a carbon vacancy close to the interface between a SiO₂ overlayer and 4H-SiC(11̄00) (interface 2, 3.8 Å deep in SiC (4H polytype), site with Si coordination number 4) was studied in TASK (remark: one site in one model; the same calculation in HSE06 missed its lab check), where its Fermi level above the 4H-SiC VBM at which charge states +2 and +1 have equal formation energy equals 1.14 eV, its Fermi level above the 4H-SiC VBM at which charge states +1 and 0 have equal formation energy equals 1.26 eV, its Fermi level above the 4H-SiC VBM at which charge states 0 and -1 have equal formation energy equals 2.55 eV and its Fermi level above the 4H-SiC VBM at which charge states -1 and -2 have equal formation energy equals 2.31 eV.
Within r2SCAN meta-GGA, H diffusion along the Σ19 (116)[1-10] symmetric tilt grain boundary in bcc Mo (remark: this method missed its lab check) is found to have a segregation energy relative to the most stable site in bulk Mo (negative = favourable) of -0.97 eV.